Computed values

hexagonal Mg-In compound Mg4In3 (0001) surface [P6_3/m], film thickness 13.2 Å | PBEsol (remark: doubtful) | DOS within ~0.2 eV of E_F: 0.343 states/eV per atom
Pt5Cu [C2/m], (100) surface, 11.6 Å film | r²SCAN | DOS within ~0.2 eV of E_F: 1.189 states/eV per atom
Au3In5Sn, (010) film, about 14 Å thick ({110} on the underlying cubic axes), with Ag for the outermost In | r²SCAN | DOS within ~0.2 eV of E_F: 0.334 states/eV per atom
orthorhombic Sc-Ni-Zn compound Sc3NiZn2 (0 1 0) surface [Cmmm], film thickness 13.7 Å | rVV10 (remark: doubtful) | DOS within ~0.2 eV of E_F: 0.830 states/eV per atom